- Co3 In1 Sn2 (space group P6/mmm, No. 191): r²SCAN bare intraband plasma frequency ħω_p 2.48 eV, energy of the lowest plasmon mode 14.72 eV, total solar absorptance of an opaque surface 48 %, T_vis of a 10 nm film 28 %, average interband ε₂ between 800 and 2500 nm 34
- Sc5 Se2 Si2 (space group Cmce, No. 64): r²SCAN elastic stiffness C44 52.5 GPa, elastic stiffness C55 51.4 GPa, elastic stiffness C66 33.3 GPa
- ordered W₀.₅Mo₀.₅B (space group I4̄m2, No. 119): r²SCAN volume 10.3 Å^3/atom
- B2 La3 N3 Rh2 (space group I4/mmm, No. 139): r²SCAN ε_2^inter(3 eV) 11, ε_2^inter(5 eV) 6.3